Computed values

Formula; System; Functional; Remark; Result
amorphous phase of Y2Si2O7; one Ar atom, at one cell's bottleneck, in a ring of 2 Y, 3 Si and 5 O atoms, centred 1.68 Å from the nearest atom of the undisturbed glass, closest contact Ar to O 2.43 Å; rev-vdW-DF2 on r2SCAN+rVV10 geometries; "not checked against measurements; a learned potential made the glass"; "activation energy for permeation, from the gas phase to the top of the easiest path through the glass 3.12 eV; energy barrier for diffusion along the easiest path through the glass (highest point minus lowest-energy site) 2.54 eV"
the aqueous equilibrium [Ce(HO2)(H2O)7]³⁺ ⇌ [Ce(O2)(H2O)7]²⁺ + H⁺; ligand, in any protonation state: peroxide; ωB97M-V/C-PCM//B3LYP-D4 with no outer waters and a literature proton hydration energy; the same calculation in ωB97M-V/SMD missed its lab check; acid dissociation constant (pKa) at 25 °C -13.9
isolated Ir adatom at the A-type step (square microfacet) of Au(111); -; transition-state theory on PBEsol with r2SCAN+rVV10's prefactor; "the same calculation in r2SCAN+rVV10 missed its lab check on barriers; the adatom is metastable, as it's lower once it enters or rearranges the surface; the prefactor is assumed, and may be tenfold off; only a scale, as the barrier is under 3 kT"; "k_ex,down per path (T = 25 °C) 2.9e+12 s⁻¹; k_ex,down per path (T = 100 °C) 2.9e+12 s⁻¹; k_ex,down per path (T = 250 °C) 3e+12 s⁻¹; k_ex,down per path (T = 400 °C) 3e+12 s⁻¹"
reaction Co(CH3N(CH3)CH2CHN(CH3)CH3)Cl* → CoCl* + CH3N(CH3)CH2CHN(CH3)CH3* on Co(0001); -; harmonic transition-state theory on optB88-vdW//rev-vdW-DF2; "the same calculation in rev-vdW-DF2 missed its lab check on barriers; a lower minimum than the products' lies just after the saddle; an earlier saddle may be higher"; common logarithm of the rate constant of the back reaction in s⁻¹ per site, at 300 °C and unit coverages 7.1